| Crystal | Space group | Theory | Result |
|---|---|---|---|
| C32H28N2O6S2 | P-1 | r2SCAN+rVV10 | quadrupole coupling size (S) 29.3 MHz; highest NQR line (S) 15.5 MHz |
| Ba3Ga2HfO8 | P-3m1, #164 | r²SCAN | mean Bader charge (Ba) 1.58 e; mean Bader charge (Ga) 1.87 e; mean Bader charge (Hf) 2.69 e; mean Bader charge (O) -1.40 e |
| NaLi2NpS4 | I-4m2 | r²SCAN | electron mass (in the ab plane) 3.3 m_e; electron mass (along c) 4.6 m_e |
| Pd3AuTe6 | R3, #146 | r2SCAN+rVV10 | mean Bader basin volume (Pd) 18.6 Å³; mean Bader basin volume (Au) 22.6 Å³; mean Bader basin volume (Te) 29.1 Å³ |
| Tl2Hg3S4 | C2/c, #15 | r2SCAN+rVV10 shifted to the HSE06 gap | refractive index at long wavelengths 2.87; electronic permittivity 8.24; refractive index at 589 nm 3.25; birefringence at long wavelengths 0.241; birefringence at 589 nm 0.250; onset of direct absorption at 1 per μm 2.46 eV |
| MnGeOTe | P21/m | r²SCAN | field gradient Vzz (Mn) -0.88 ×10²¹ V/m²; field gradient's asymmetry (Mn) 0.23; quadrupole coupling size (Mn) 7.01 MHz; highest NQR line (Mn) 2.08 MHz; field gradient Vzz (Ge) -20.8 ×10²¹ V/m²; field gradient's asymmetry (Ge) 0.32 |
| MgMn2WO6 | P2_1/c, #14 | HSE | calculated least direct gap 3.47 eV; calculated band gap with spin-orbit coupling 3.28 eV |
| Ba2RhAu3Sn4 | P-4m2 | r²SCAN | states at the Fermi level 0.56 per eV per atom |